We ran r2SCAN+rVV10 on tetragonal CuMn2InSe4 (I-42m) and found that its hole eff. mass (ab plane) is 2.5 m0 and its hole effective mass along [001] is 3.0 m0.